DFT results

r²SCAN gives an O atom (bonded to 2 In and 1 Ga; 2.75 Å from the defect) at an O vacancy holding one H (charge -1; as H on metal; the missing O was bonded to 1 In and 2 Ga; nearest metals In at 1.7 Å, Ga at 1.9 Å, Ga at 1.9 Å, Ga at 3.2 Å and Ga at 3.6 Å) in non-crystalline In–Ga–Zn oxide with [In]:[Ga]:[Zn] = 1:4:1 (remark: such values missed their lab check; a learned potential made the glass; metals trap two of the electrons, and in HSE06 such forms are almost never as stable as charge +1) a quadrupole coupling C_Q of ¹⁷O of 6.15 MHz and a field-gradient asymmetry η of 0.33.